Calculated properties

compound, symmetry, case, method, remark, computed smallest valence-to-conduction band gap at the same k-point [eV], expt.
cation-ordered rocksalt lithium orthoniobate, -, -, r²SCAN, -, 4.458, -
SnSe2 (tin diselenide), "R-3m, #166", on the lattice of SnS2, rev-vdW-DF2, doubtful: the gap is so narrow that the bands may be crossed or inverted, 0.444, "unstrained SnSe2 (CdI2 type, P-3m1): smallest direct gap 1.62 eV (single crystal, 300 K, forbidden direct transitions, optical absorption edge)"
C4H7I2NS2, "Cc, #9", "+2.4% uniaxial strain along [010], other dimensions held", GGA-PBEsol, -, 2.289, -
Mg2SSe4Zn3, "R3m, #160", "+3% biaxial strain in the (10-10) plane, other dimensions held", HSE06, -, 2.347, -
alpha-CF4, C2/c, +1% biaxial strain in the (001) plane, LDA, -, 9.093, -
Cd5S3Se3Zn, "P3m1, #156", -0.75% biaxial strain in the (10-10) plane, HSE06@PBE, -, 1.524, -
HgInN3O6, "R3, #146", -, SG4, -, 1.908, -
Rb2SrZn2S4, C2/m, on the lattice of Cs2SrZn2S4, GW (G₀W₀@PBE), -, 3.554, -